Simulation summary

Q: What does DFT (r2SCAN) give for a B₃CuS₄(110) slab in #12?
A: The surface energy is 0.63 J/m2.

Q: What does DFT (r2SCAN) give for a chalcopyrite cadmium silicon diarsenide(101) slab in #122?
A: The surface energy is 0.77 J/m2.

Task: estimate the DFT (r2SCAN) result for a MgNb₂O₄(110) slab in #58.
Answer: surface energy 1.82 J/m2

Task: estimate the DFT (r2SCAN) result for a Br₃Cl₁₁Cs₂W₆(101̄3) slab in #159 (remark: perhaps lowered by a distortion).
Answer: surface energy 0.11 J/m2

Task: estimate the DFT-PBEsol result for an ordered Hf₀.₅Zr₀.₅Be₂(101̄3) slab in #191.
Answer: surface energy 2.36 J/m2

Task: estimate the DFT (r2SCAN) result for a cadmium(II) sulfide(112̄0) slab in #160.
Answer: surface energy 0.45 J/m2

Q: What does DFT (r2SCAN) give for a Fe₂NiPd(101) slab in #123?
A: The surface energy is 2.14 J/m2.

Task: estimate the DFT (r2SCAN) result for the (111) surface of MnCo3 in Fm-3m.
Answer: surface energy 2.38 J/m2

Task: estimate the DFT (r2SCAN) result for an Al₃Fe₆MnV₂(110) slab in #71 (remark: may be polar).
Answer: surface energy 2.61 J/m2

Task: estimate the DFT (r2SCAN) result for a B₂N₃Ni₂Y₃(112) slab in #139 (without spin polarization).
Answer: surface energy 1.46 J/m2

Q: What does DFT (r2SCAN) give for an ordered Ta₀.₅Nb₀.₅Ni₃(012) slab in #25 (without spin polarization)?
A: The surface energy is 2.64 J/m2.

Q: What does DFT (r2SCAN) give for an Al₂SiTe(211) slab in #122?
A: The surface energy is 0.79 J/m2.